formula; space group; system; method; remark; result
Cs2RbAgF6; Fm-3m; -; r²SCAN; -; ΔHf -2.30 eV atom⁻¹
In4SbBi3; Amm2; -; GGA-PBEsol; -; atomic volume 28.9 Å^3/atom
IrCu3; Cmmm; -; GGA-PBE; -; calculated band gap 0.00 eV
ordered W0.25Mo0.75Te2; P-6m2; -; rSCAN; doubtful: it includes the strain energy of another functional's geometry; ΔHf -0.26 eV atom⁻¹
ordered Ta0.5Nb1.5Se3; Pm; +1% biaxial strain parallel to (001); GGA-PBEsol; -; "longest Nb bond length in the first coordination shell 2.971 Å; out-of-plane strain ε⊥ for the (001) orientation -0.775 %"
BePbAs2; R3m; -; GGA-PBE; -; "density ρ 6.287 g cm⁻³; average nearest-neighbor distance ⟨dNN⟩ 2.427 Å; a 4.059 Å; lattice parameter c 20.32 Å; mean distance d_avg of the 4 nearest atoms from the Pb site 2.725 Å"
Si2N2O; Cmc21; -2% uniaxial strain along [100]; SCAN; doubtful; reciprocal of the direction-averaged inverse hole effective mass 2.829 m_e
Fe3Co2Mn; P-3m1; +2% biaxial strain parallel to (10-10); AM05; -; net spin moment 2.15 μ_B/atom
BiSbSeTe2; -; nanosheet; GGA-PBE; without LO-TO splitting; ω_max(Γ) 173 cm^-1
GaP; P-6m2; -; revPBE; doubtful: it includes the strain energy of another functional's geometry; energy relative to zinc blende 556.0 meV per atom
bismuth scandate; R3c; -; SCAN; doubtful: it includes the strain energy of another functional's geometry; ΔHf -2.53 eV atom⁻¹
ZrTi2N3; P-3m1; under uniaxial strain of +1.5% in the [0001] direction, other dimensions fixed; LAK; -; N(E) within ~0.2 eV of EF 0.373 states/eV per atom
Ga3TeSeS; -; nanosheet; GLLB-SC; -; reciprocal of the direction-averaged inverse hole effective mass 0.363 m_e
HfZrS4; P-3m1; +4.5% biaxial strain in the (0001) plane; GW (G₀W₀@PBE); -; calculated band gap 1.78 eV
Ba3NP; Pm-3m; -; GGA-PBEsol; -; "vL (polycrystal) 4.032 km/s; aggregate shear-wave velocity VS 2.372 km/s; Debye temperature from elastic wave velocities 249.5 K"
HfZr2O6; I4/mmm; at 12 GPa; GGA-PBEsol; -; conduction-band effective mass 0.75 m_e